According to r²SCAN, monoclinic Ag2Mn2GeS6 in No. 12 has an electrons per atom (filled shells, Ag 4d) of 9.8, a band centre from the valence band top (filled shells, Ag 4d) of -3.60 eV, an electrons per atom (filled shells, Mn 3d) of 5.2, a band centre from the valence band top (filled shells, Mn 3d) of -3.34 eV, an electrons per atom (filled shells, Ge 4s) of 1.3 and a band centre from the valence band top (filled shells, Ge 4s) of -9.87 eV.

At the r²SCAN level, triclinic La3PtAg in No. 2 shows a states at the Fermi level of 0.88 per eV per atom.

At the HSE06 level, tetragonal CaAgZnF6 in No. 102 shows a theoretical least direct gap of 2.48 eV.

At the r²SCAN level, hexagonal V4GaAlN2 in No. 187 shows an elastic constant (C11) of 321 GPa, an elastic constant (C12) of 54.3 GPa, an elastic constant (C13) of 102 GPa, an elastic constant (C33) of 300 GPa and an elastic constant (C44) of 133 GPa.

According to r²SCAN, monoclinic Pd2Zn6Al in No. 12 has a volume of 15 Å³ per atom.

At the r2SCAN+rVV10 level, NaTbIn2Cl6 in P21/c shows an energy of formation of -1.9 eV per atom.

According to r2SCAN+U, triclinic EuFeP2O7 in No. 2 has a magnetisation of 0.26 T.

According to r2SCAN+U, monoclinic FeH2P2O7 in No. 15 has a nearest neighbours (H–O) of 1.02 Å, a nearest neighbours (P–O) of 1.49 Å and a nearest neighbours (Fe–O) of 1.99 Å.

At the r²SCAN level, orthorhombic ScMg3Pt4 in No. 51 shows a states at Fermi level with spin-orbit coupling of 0.33 per eV per atom and a cohesive energy with spin-orbit coupling of 4.70 eV/atom.

At the r2SCAN+rVV10 level, rock-salt CeSb shows a mean Bader basin volume (Ce) of 23.5 Å³ and a mean Bader basin volume (Sb) of 43.6 Å³.

At the r2SCAN+U level, monoclinic Na2FeAlO4 in No. 10 shows an energy of formation of -2.3 eV per atom.

According to r²SCAN, tetragonal NbAgAu in No. 129 has an absorption of a small sphere in water (400 to 700 nm) of 15 μm²/μm³ and an absorption of a small sphere in water (700 to 1350 nm) of 3.7 μm²/μm³.

According to r2SCAN+rVV10, tetragonal Sc5Bi4 in No. 87 has a mean Bader charge (Sc) of 1.36 e and a mean Bader charge (Bi) of -1.69 e.

According to r2SCAN+rVV10, monoclinic InRhF6 in No. 12 has a field gradient Vzz (In) of 8.89 ×10²¹ V/m², a field gradient's asymmetry (In) of 0.79, a quadrupole coupling size (In) of 166 MHz, a highest NQR line (In) of 26.2 MHz, a field gradient Vzz (Rh) of 4.74 ×10²¹ V/m² and a field gradient's asymmetry (Rh) of 0.22.

At the r²SCAN level, tetragonal Ti2VGe2 in No. 127 shows an elastic constant (C11) of 256 GPa, an elastic constant (C12) of 95.3 GPa, an elastic constant (C13) of 84.5 GPa, an elastic constant (C33) of 214 GPa, an elastic constant (C44) of 119 GPa and an elastic constant (C66) of 99.8 GPa.

At the HSE06 level, triclinic C12H15N3O4 in No. 1 shows a theoretical least direct gap of 3.87 eV and a theoretical band gap with spin-orbit coupling of 3.82 eV.

At the r²SCAN level, orthorhombic ZrPd8Al2 in No. 71 shows a permittivity at 633 nm (ε1) of 0.39 and a permittivity at 633 nm (ε2) of 24.

At the r²SCAN level, orthorhombic Ti3Al5 in No. 65 shows a resistivity times mean free path along worst axis of 15.9 ×10⁻¹⁶ Ω m² and a spin polarisation of current of -2 %.

At the r²SCAN level, orthorhombic Ba6Ti5OS15 in No. 20 shows a mean electron mass of 1.30 electron masses.

At the r²SCAN level, cubic Gd2Hf2O7 in No. 227 shows a mean Bader charge (Gd) of 2.21 e, a mean Bader charge (Hf) of 2.72 e and a mean Bader charge (O) of -1.41 e.

At the r²SCAN level, orthorhombic CaScNi2Ga in No. 44 shows a states at the Fermi level of 0.74 per eV per atom.

At the r²SCAN level, Cu2FeInSe4 in I-42m shows a theoretical least direct gap of 0.34 eV.

According to r²SCAN, Ca3PdZn in P21/m has a quadrupole coupling size (Zn) of 7.25 MHz and a highest NQR line (Zn) of 2.12 MHz.

According to r2SCAN+rVV10, VS2 in P-6m2 (remark: elastically unstable) has an elastic constant (C11) of 169 GPa, an elastic constant (C12) of 49.7 GPa, an elastic constant (C13) of 3.2 GPa, an elastic constant (C33) of 34.7 GPa and an elastic constant (C44) of -7.1 GPa.

At the r²SCAN level, trigonal K2Al2As2O7 in No. 164 shows a distance to the next valence band of 0.00 eV.

According to r2SCAN+rVV10, InGaSn2S5 in Cmc21 has a mean Bader charge (In) of 1.42 e, a mean Bader charge (Ga) of 1.29 e, a mean Bader charge (Sn) of 1.09 e and a mean Bader charge (S) of -0.98 e.

At the r²SCAN level, Mg2Zn4Ga5 in Immm shows a reflectance (450 nm) of 84 %, a reflectance (550 nm) of 83 %, a reflectance (633 nm) of 84 % and a reflectance (650 nm) of 84 %.

At the r2SCAN shifted to the HSE06 gap level, orthorhombic Sr2YCu2AlO7 in No. 46 shows a refractive index at long wavelengths of 2.08, an electronic permittivity of 4.32, a refractive index at 589 nm of 2.20, a birefringence at long wavelengths of 0.357, a birefringence at 589 nm of 0.487 and a Abbe number of 9.8.

According to r²SCAN, SmRhO3 in Pnma has a nearest neighbours (Rh–O) of 2.04 Å and a nearest neighbours (Sm–O) of 2.28 Å.

At the r²SCAN level, Ca8AsP5 in I-4 shows a field gradient Vzz (As) of 4.54 ×10²¹ V/m², a field gradient's asymmetry (As) of 0.00, a quadrupole coupling size (As) of 34.1 MHz and a highest NQR line (As) of 17.1 MHz.

According to r2SCAN+rVV10, orthorhombic NaLiPu2Se4 in No. 63 has a volume of 26 Å³ per atom.

According to r2SCAN shifted to the HSE06 gap, hexagonal Y3AgSiSe7 in No. 173 has a refractive index at long wavelengths of 2.77, an electronic permittivity of 7.69, a refractive index at 589 nm of 3.01, a birefringence at long wavelengths of 0.043, a birefringence at 589 nm of 0.070 and an onset of direct absorption at 1 per μm of 2.87 eV.